Q: What does harmonic transition-state theory on rev-vdW-DF2 give for the reaction RuO(CH2CHCHCH2)* → Ru(CH2CHCHCH2)* + O* on Ru(10-11) (remark: this method missed its lab check on barriers)?
A: The 200 °C forward rate constant, log10(k/s⁻¹) is 9.8, the 300 °C forward rate constant, log10(k/s⁻¹) is 10.4, the 400 °C forward rate constant, log10(k/s⁻¹) is 10.8 and the log10 of the site-normalized backward rate constant in s⁻¹ at unit coverages, 300 °C is 8.1.

Q: What does harmonic transition-state theory on RPBE//rev-vdW-DF2 give for the bond scission of adsorbed SiCl2CH3 that gives SiClCH3* and Cl* on molybdenum (110) (remark: further bonds break past the saddle)?
A: The 200 °C forward rate constant, log10(k/s⁻¹) is 12.2, the 300 °C forward rate constant, log10(k/s⁻¹) is 12.3, the 400 °C forward rate constant, log10(k/s⁻¹) is 12.4 and the log10 of the site-normalized backward rate constant in s⁻¹ at unit coverages, 300 °C is 8.6.

Q: What does harmonic transition-state theory on optB88-vdW//rev-vdW-DF2 give for the bond scission of adsorbed CH3CO that gives CH2CO* and H* on nickel (111) (remark: the same calculation in rev-vdW-DF2 missed its lab check on barriers)?
A: The 200 °C forward rate constant, log10(k/s⁻¹) is 4.3, the 300 °C forward rate constant, log10(k/s⁻¹) is 5.8, the 400 °C forward rate constant, log10(k/s⁻¹) is 6.8 and the log10 of the site-normalized backward rate constant in s⁻¹ at unit coverages, 300 °C is 8.0.

Q: What does harmonic transition-state theory on RPBE//rev-vdW-DF2 give for Ta(C2H5)I4_ads → Ta(C2H4)I4_ads + H_ads on aluminum-terminated Al3Ta(110)?
A: The 200 °C forward rate constant, log10(k/s⁻¹) is -2.0, the 300 °C forward rate constant, log10(k/s⁻¹) is 0.5 and the 400 °C forward rate constant, log10(k/s⁻¹) is 2.3.

Task: estimate the harmonic transition-state theory on RPBE//rev-vdW-DF2 result for the SiCl2CH3* → CH3* + SiCl2* reaction on nickel-terminated δ-Ni2Si(100) (axes b < a < c).
Answer: 200 °C forward rate constant, log10(k/s⁻¹) 3.9, 300 °C forward rate constant, log10(k/s⁻¹) 5.4, 400 °C forward rate constant, log10(k/s⁻¹) 6.5 and log10 of the site-normalized backward rate constant in s⁻¹ at unit coverages, 300 °C 10.3

Q: What does harmonic transition-state theory on rev-vdW-DF2 give for the reaction CH3CHCH2* → CH3CHCH* + H* on Al-terminated RuAl(100) (remark: this method missed its lab check on barriers)?
A: The 200 °C forward rate constant, log10(k/s⁻¹) is 1.8, the 300 °C forward rate constant, log10(k/s⁻¹) is 3.7, the 400 °C forward rate constant, log10(k/s⁻¹) is 5.1, the log10 of the site-normalized backward rate constant in s⁻¹ at unit coverages, 300 °C is 5.9 and the log10 of the reactive sticking coefficient at 300 °C is -6.1.

Task: estimate the harmonic transition-state theory on r2SCAN+rVV10//rev-vdW-DF2 result for the reaction Pt(CH3)3(Cp)* → Pt(CH3)2(Cp)* + CH3* on Si-terminated PtSi(011) (axes b < a < c) (remark: the same calculation in rev-vdW-DF2 missed its lab check on barriers).
Answer: 200 °C forward rate constant, log10(k/s⁻¹) 8.1, 300 °C forward rate constant, log10(k/s⁻¹) 8.8, 400 °C forward rate constant, log10(k/s⁻¹) 9.4, log10 of the site-normalized backward rate constant in s⁻¹ at unit coverages, 300 °C -19.4 and log10 of the reactive sticking coefficient at 300 °C -0.4

Task: estimate the harmonic transition-state theory on RPBE//rev-vdW-DF2 result for the reaction NH3* + Cl* → NH2* + HCl* on Rh(111) precovered with 6.0 Cl per nm² (1.01 nm² cell).
Answer: base-10 logarithm of the per-site forward rate constant in s⁻¹ at 200 °C and unit coverages -8.4, base-10 logarithm of the per-site forward rate constant in s⁻¹ at 300 °C and unit coverages -4.8, base-10 logarithm of the per-site forward rate constant in s⁻¹ at 400 °C and unit coverages -2.2 and log10 of the site-normalized backward rate constant in s⁻¹ at unit coverages, 300 °C 6.7

Q: What does harmonic transition-state theory on rev-vdW-DF2 give for the reaction Ir(cod)(Cp)* + O* → Ir(cyclo[CCHCHCHCH])(cod)* + OH* on Ir(111) (cod: 1,5-cyclooctadiene) (remark: this method missed its lab check on barriers; a lower path, on which other bonds change too, may exist; only an estimate, as no saddle converged)?
A: The base-10 logarithm of the per-site forward rate constant in s⁻¹ at 200 °C and unit coverages is 6.0, the base-10 logarithm of the per-site forward rate constant in s⁻¹ at 300 °C and unit coverages is 7.2, the base-10 logarithm of the per-site forward rate constant in s⁻¹ at 400 °C and unit coverages is 8.2 and the log10 of the site-normalized backward rate constant in s⁻¹ at unit coverages, 300 °C is -14.0.

Task: estimate the harmonic transition-state theory on RPBE//rev-vdW-DF2 result for RuH2(a) → RuH(a) + H(a) on the (110) face of CsCl-prototype RuSi terminated by both Ru and Si.
Answer: 200 °C forward rate constant, log10(k/s⁻¹) 7.9, 300 °C forward rate constant, log10(k/s⁻¹) 8.9, 400 °C forward rate constant, log10(k/s⁻¹) 9.5 and log10 of the site-normalized backward rate constant in s⁻¹ at unit coverages, 300 °C 11.8

Q: What does harmonic transition-state theory on rev-vdW-DF2 give for the bond scission of adsorbed CF3C(O)2CHC(CF3)O that gives CF2C(O)CHC(CF3)(O)O* and F* on copper (111) (remark: this method missed its lab check on barriers)?
A: The 200 °C forward rate constant, log10(k/s⁻¹) is 2.5, the 300 °C forward rate constant, log10(k/s⁻¹) is 4.4, the 400 °C forward rate constant, log10(k/s⁻¹) is 5.7 and the log10 of the site-normalized backward rate constant in s⁻¹ at unit coverages, 300 °C is 9.0.

Q: What does harmonic transition-state theory on rev-vdW-DF2 give for CH3NH(ads) → CH3(ads) + NH(ads) on mixed-terminated (Al/Ni) NiAl(110) (remark: this method missed its lab check on barriers)?
A: The 200 °C forward rate constant, log10(k/s⁻¹) is -3.7, the 300 °C forward rate constant, log10(k/s⁻¹) is -0.7, the 400 °C forward rate constant, log10(k/s⁻¹) is 1.4 and the log10 of the site-normalized backward rate constant in s⁻¹ at unit coverages, 300 °C is -2.0.